First-principles data

a-HfO₂ with an OH site density of 6.7 sites/nm², reaction O-H* + HfCp2Cl2 → O-Hf(C5H5)2Cl* + HCl (HfCp2Cl2 = dichlorobis(cyclopentadienyl)hafnium), 1.19 nm² periodic slab, gas held at 10 Pa
functional: transition-state theory on optB88-vdW//r2SCAN+rVV10
remark: r2SCAN+rVV10 missed its lab check on sticking probabilities; one patch of a glass that a learned potential made
log10 of the net turnover frequency in s⁻¹ at 150 °C, neglecting competing reactions: 3.5
log10 of the net turnover frequency in s⁻¹ at 250 °C, neglecting competing reactions: 4.0
log10 of the net turnover frequency in s⁻¹ at 350 °C, neglecting competing reactions: 4.0
log10 of the net turnover frequency in s⁻¹ at 450 °C, neglecting competing reactions: 3.8

clean Cu(111) surface, reaction [C2H3O2]* + HfCp(NMe2)3 → NMe2* + [C2H3O2]Hf(C5H5)(NMe2)2* (HfCp(NMe2)3 = (cyclopentadienyl)tris(dimethylamido)hafnium) at a full inhibitor layer of acetic acid (bound by AcOH → C2H3O2* + ½ H2; 6.7 per nm²), less one molecule per cell,, 1.48 nm² periodic slab, gas held at 10 Pa
functional: transition-state theory on rev-vdW-DF2//r2SCAN+rVV10
remark: not checked against measurements; an unconfirmed saddle; other bonds change too; the product can fall back, so it assumes a further step that takes 1 s; with estimated vibrations
log10 of the net turnover frequency in s⁻¹ at 150 °C, neglecting competing reactions: -17.6
log10 of the net turnover frequency in s⁻¹ at 250 °C, neglecting competing reactions: -14.8
log10 of the net turnover frequency in s⁻¹ at 350 °C, neglecting competing reactions: -14.0

amorphous Si3N4 with 4.3 NH2 and 4.3 NH per nm², carrying the product of N-H* + Mo(NMe2)4 → N-Mo(NMe2)3* + HNMe2, reaction Mo(NMe2)3* + H2 → MoH(NMe2)2* + HNMe2, 1.16 nm² periodic slab, gas held at 10 Pa
functional: transition-state theory on optB88-vdW//r2SCAN+rVV10
remark: not checked against measurements; a structure isn't fully relaxed; its edge-sharing tetrahedra may be unusually reactive; one patch of a glass that a learned potential made; the reference surface relaxed to a lower form; the slab has a lower form
log10 of the net turnover frequency in s⁻¹ at 150 °C, neglecting competing reactions: -10.2
log10 of the net turnover frequency in s⁻¹ at 250 °C, neglecting competing reactions: -7.8
log10 of the net turnover frequency in s⁻¹ at 350 °C, neglecting competing reactions: -6.2
log10 of the net turnover frequency in s⁻¹ at 450 °C, neglecting competing reactions: -5.0

amorphous SiO2 with 4.1 OH per nm², reaction O-H* + Ru(dmbd)(CO)3 → O-Ru(CO)3(dmbd·H)* (Ru(dmbd)(CO)3 = tricarbonyl(2,3-dimethylbutadiene)ruthenium) at a full inhibitor layer of (dimethylamino)trimethylsilane (bound by SiMe3(NMe2) + H* → SiC3H9* + C2H7N; 2.8 per nm²), less one molecule per cell,, 1.45 nm² cell, gas at 10 Pa
functional: transition-state theory on r2SCAN+rVV10
remark: not checked against measurements; one patch of a glass that a learned potential made; the product can fall back, so it assumes a further step that takes 1 s; the slab has a lower form; with estimated vibrations
log10 of the net turnover frequency in s⁻¹ at 150 °C, neglecting competing reactions: -22.5
log10 of the net turnover frequency in s⁻¹ at 250 °C, neglecting competing reactions: -20.3
log10 of the net turnover frequency in s⁻¹ at 350 °C, neglecting competing reactions: -19.7

W(110), with half a layer of O in threefold hollows (2×1), reaction MoF6 → MoF5* + F*, 1.13 nm² cell, gas at 10 Pa
functional: transition-state theory on r2SCAN+rVV10
remark: this method missed its lab check on sticking probabilities; includes a rearrangement of the surface; other bonds change too; the product can fall back, so it assumes a further step that takes 1 s
log10 of the net turnover frequency in s⁻¹ at 150 °C, neglecting competing reactions: 2.4
log10 of the net turnover frequency in s⁻¹ at 250 °C, neglecting competing reactions: 2.0
log10 of the net turnover frequency in s⁻¹ at 350 °C, neglecting competing reactions: 1.7
log10 of the net turnover frequency in s⁻¹ at 450 °C, neglecting competing reactions: 1.1

a-TiO₂ with an OH site density of 4.1 sites/nm², reaction C4H9S* → C4H8 + S* + H* at a full inhibitor layer of butanethiol (bound by BuSH + OH* → C4H9S* + H2O; 2.7 per nm²), 1.46 nm² surface unit cell
functional: transition-state theory on rev-vdW-DF2//r2SCAN+rVV10
remark: r2SCAN+rVV10 missed its lab check on layers' densities and losses; one patch of a glass that a learned potential made; other bonds change too; the loss may only thin the layer; with estimated vibrations
log10 of the net turnover frequency in s⁻¹ at 150 °C, neglecting competing reactions: -9.7
log10 of the net turnover frequency in s⁻¹ at 250 °C, neglecting competing reactions: -5.4
log10 of the net turnover frequency in s⁻¹ at 350 °C, neglecting competing reactions: -2.5
log10 of the net turnover frequency in s⁻¹ at 450 °C, neglecting competing reactions: -0.4

bare TiN(100), reaction Mo(NtBu)2(NMe2)2 → Mo(NtBu)2(NMe2)* + NMe2* (Mo(NtBu)2(NMe2)2 = bis(tert-butylimido)bis(dimethylamido)molybdenum) at a full inhibitor layer of butylphosphonic acid (bound by BuPO3H2 → PC4H10O3* + ½ H2; 5.6 per nm²), 1.78 nm² cell, gas at 10 Pa
functional: transition-state theory on rev-vdW-DF2//r2SCAN+rVV10
remark: not checked against measurements; a surface atom is drawn up, over an unknown barrier; from a constrained structure, not a true saddle; its electronic state is in doubt; the final products' energy is unknown; the inhibitors move aside, over an unknown barrier; with estimated vibrations
log10 of the net turnover frequency in s⁻¹ at 150 °C, neglecting competing reactions: -117.0
log10 of the net turnover frequency in s⁻¹ at 250 °C, neglecting competing reactions: -96.0
log10 of the net turnover frequency in s⁻¹ at 350 °C, neglecting competing reactions: -81.8

a-Al₂O₃ with an OH site density of 7.2 sites/nm², reaction [CH3S]* + MoO2Cl2 → Cl* + [CH3S]MoO2Cl at a full inhibitor layer of methanethiol (bound by MeSH + OH* → CH3S* + H2O; 4.5 per nm²), 1.11 nm² periodic slab, gas held at 10 Pa
functional: transition-state theory on HSE06-D3(BJ)//r2SCAN+rVV10
remark: not checked against measurements; an unconfirmed saddle; one patch of a glass that a learned potential made; the slab has a lower form; with estimated vibrations
log10 of the net turnover frequency in s⁻¹ at 250 °C, neglecting competing reactions: 2.7
log10 of the net turnover frequency in s⁻¹ at 400 °C, neglecting competing reactions: 2.1
log10 of the net turnover frequency in s⁻¹ at 550 °C, neglecting competing reactions: 1.7

clean Mo(110) surface, reaction Mo(cht)(CO)3 → Mo(cht)(CO)2* + CO* (Mo(cht)(CO)3 = tricarbonyl(cycloheptatriene)molybdenum), 1.12 nm² periodic slab, gas held at 10 Pa
functional: transition-state theory on rev-vdW-DF2//r2SCAN+rVV10
remark: this method missed its lab check on sticking probabilities; a higher saddle may lie on the way; the adsorbed molecule has a nearly broken bond; the product can fall back, so it assumes a further step that takes 1 s
log10 of the net turnover frequency in s⁻¹ at 150 °C, neglecting competing reactions: 1.5
log10 of the net turnover frequency in s⁻¹ at 250 °C, neglecting competing reactions: 1.2
log10 of the net turnover frequency in s⁻¹ at 350 °C, neglecting competing reactions: 1.0
log10 of the net turnover frequency in s⁻¹ at 450 °C, neglecting competing reactions: 0.9

a-Ta₂O₅ with an OH site density of 4.7 sites/nm², reaction O-H* + RuCpEt(CO)2 → O-Ru(C5H5)(CO)2* + C2H6 (RuCpEt(CO)2 = dicarbonyl(cyclopentadienyl)(ethyl)ruthenium), 1.27 nm² periodic slab, gas held at 10 Pa
functional: transition-state theory on r2SCAN+rVV10
remark: this method missed its lab check on sticking probabilities; one patch of a glass that a learned potential made; the slab has a lower form
log10 of the net turnover frequency in s⁻¹ at 150 °C, neglecting competing reactions: -1.3
log10 of the net turnover frequency in s⁻¹ at 250 °C, neglecting competing reactions: -1.4
log10 of the net turnover frequency in s⁻¹ at 350 °C, neglecting competing reactions: -1.5
log10 of the net turnover frequency in s⁻¹ at 450 °C, neglecting competing reactions: -1.5

clean Ru(0001) surface, reaction RuO4 → RuO3* + O* at a full inhibitor layer of (dimethylamino)trimethylsilane (bound by SiMe3(NMe2) → SiC5H14N* + ½ H2; 1.9 per nm²), 1.57 nm² periodic slab, gas held at 10 Pa
functional: transition-state theory on optB88-vdW//r2SCAN+rVV10
remark: not checked against measurements; from a constrained structure, not a true saddle; its electronic state is in doubt; the inhibitors move aside, over an unknown barrier; with estimated vibrations
log10 of the net turnover frequency in s⁻¹ at 150 °C, neglecting competing reactions: 4.3
log10 of the net turnover frequency in s⁻¹ at 250 °C, neglecting competing reactions: 4.3
log10 of the net turnover frequency in s⁻¹ at 350 °C, neglecting competing reactions: 4.2

hydroxylated m-ZrO₂(1̄11) with 4.5 bridging OH/nm², reaction MoCp2H2 → MoH(C5H5)2* + H* (MoCp2H2 = bis(cyclopentadienyl)dihydridomolybdenum), 1.33 nm² periodic slab, gas held at 10 Pa
functional: transition-state theory on optB88-vdW//r2SCAN+rVV10
remark: r2SCAN+rVV10 missed its lab check on sticking probabilities; includes a rearrangement of the surface; the product can fall back, so it assumes a further step that takes 1 s; with estimated vibrations
log10 of the net turnover frequency in s⁻¹ at 150 °C, neglecting competing reactions: -15.1
log10 of the net turnover frequency in s⁻¹ at 250 °C, neglecting competing reactions: -12.5
log10 of the net turnover frequency in s⁻¹ at 350 °C, neglecting competing reactions: -12.1
log10 of the net turnover frequency in s⁻¹ at 450 °C, neglecting competing reactions: -12.3